Calculated properties

We ran MACE-MPA-0 (machine-learned potential) on Fe10B4GaGe (I422) and found that its heat of formation is -0.24 eV atom⁻¹.
We ran DFT-PBEsol on monoclinic Au2Pd2Lu (C2/m) and found that its heat of formation is -0.65 eV atom⁻¹.
We ran DFT-HSE06 on Pd2NiTe6 (P-31m) (remark: doubtful: it includes the strain energy of another functional's geometry) and found that its heat of formation is -0.36 eV atom⁻¹.
We ran r2SCAN+D4 on monoclinic ordered Sb2Se0.5Te2.5 (P2/m) and found that its heat of formation is -0.16 eV atom⁻¹.
We ran DFT-r2SCAN on KNaCu2S2 (Imm2) and found that its heat of formation is -0.81 eV atom⁻¹.
When rhombohedral BiMgO3 (R-3) is calculated with MS0 (remark: doubtful: it includes the strain energy of another functional's geometry), the heat of formation is -1.71 eV atom⁻¹.
When Zr2Co3Si4 (Cmce) is calculated with DFT (LDA) (remark: doubtful: it includes the strain energy of another functional's geometry), the heat of formation is -0.83 eV atom⁻¹.
We ran PBEsol+D3(BJ) on HgZn4S4Se (Imm2) (remark: doubtful: it includes the strain energy of another functional's geometry) and found that its heat of formation is -0.67 eV atom⁻¹.
In experiments on KMnCl3 (phase not stated), the formation enthalpy is -223.4 kcal/mol, or -1.938 eV/atom (298 K, solution calorimetry). We ran PET-OMat-S (machine-learned potential) on KMnCl3 (P4/mbm) (remark: not the ground state) and found that its heat of formation is -1.62 eV atom⁻¹.
We ran MS-PBEl on WPt3Cu2 (P4/mmm) (remark: doubtful: it includes the strain energy of another functional's geometry) and found that its heat of formation is -0.24 eV atom⁻¹.
We ran r2SCAN+D3(BJ) on monoclinic ordered W0.2Mo0.8SSe (Cm) and found that its heat of formation is -0.88 eV atom⁻¹.
When rhombohedral Zr2C (R-3m) is calculated with PET-OMAD-S (machine-learned potential), the heat of formation is -0.68 eV atom⁻¹.
We ran r2SCAN+D3(BJ) on monoclinic SnTaZrSe6 (Cm) and found that its heat of formation is -0.95 eV atom⁻¹.
When tetragonal Al5Co4Fe (P4/mmm) is calculated with DFT-PBEsol, the heat of formation is -0.57 eV atom⁻¹.
When AlSiTe (R-3m) is calculated with DFT (LDA) (remark: doubtful: it includes the strain energy of another functional's geometry), the heat of formation is -0.22 eV atom⁻¹.
When tetragonal Al10CuPtW4 (I4/mmm) is calculated with MACE-MPA-0 (machine-learned potential), the heat of formation is -0.13 eV atom⁻¹.